First-principles data

Crystal & Space group & System & Theory & Remark & Vacuum work function [eV] & measured \\
\hline
GeBiSbTe₄ & R3m, #160 & 2D slab, 2 monolayers & LDA & doubtful & 5.33 & - \\
arsenopyrite FeAsS & - & (100) face, d_slab = 5.2 Å & PBE & doubtful & 4.68 & - \\
YNi2Ge2 & I4/mmm & (100) surface, 8.1 Å film & PBE & - & 4.22 & - \\
CrB-type CaSi & - & (100) face, d_slab = 13.5 Å & LDA & - & 3.61 & - \\
Ge₄TeS₃Se₄ & - & 2D slab & PBE & doubtful & 5.50 & - \\
HfTa2O6 & I4/mmm & (100) surface, 7.1 Å film & PBEsol & - & 3.03 & - \\
AuCd & - & (11-20) film, about 8 Å thick & PBE+D4 & - & 4.33 & - \\
RuNiGe₂ & Pmn2₁, #31 & (010) face, d_slab = 11.2 Å & r2SCAN & - & 4.51 & - \\
Al₂Cu & Pmmm, #47 & (110) face, d_slab = 8.7 Å & AM05 & - & 4.11 & - \\
CuAl & R-3m, #166 & (11-20) face, d_slab = 8.2 Å & r2SCAN & - & 4.57 & - \\
PtPdGeSi & P2₁/m, #11 & (001) face, d_slab = 18.2 Å & PBEsol & - & 4.57 & - \\
ZrSnS2Se2 & Pm & sheet, 3 layers & optB86b-vdW & doubtful & 6.16 & - \\
MnFeNi & P3m1, #156 & (11-20) face, d_slab = 3.6 Å & PBEsol & doubtful & 4.55 & - \\
WGeSi & I4mm, #107 & (110) face, d_slab = 11.6 Å & PBE & - & 4.33 & - \\
hcp Ru & - & (0001) face, d_slab = 17.2 Å & r²SCAN+rVV10 & - & 5.09 & work function = 5.4 eV (hcp, single crystal, (0001) face) \\
C49-TiSi₂ & - & (001) face, d_slab = 3.6 Å & PBE & - & 4.33 & TiSi2 (Fddd): work function = 4.1 eV \\